{"formula": "clean (110) surface of tungsten in comparison with amorphous SiO2 bearing 4.1 OH per square nanometer", "case": "initial uptake of WCl5 after the inhibitor (dimethylamino)trimethylsilane (100 Pa; a layer with a one-molecule gap in each cell wherever it stays), at 10 Pa precursor", "xc": "transition-state theory on optB88-vdW//r2SCAN+rVV10 (no better than guessing on published processes)", "remark": "r2SCAN+rVV10 missed its lab check on sticking probabilities; first steps on ideal surfaces, not a film's selectivity; one patch of a glass that a learned potential made; the slab has a lower form; this approach missed its lab check on selectivity; uptake on W(110) may be too high", "log10 of the ratio of the uptake rate on W(110) to that on SiO2 at 250 °C": 3.0}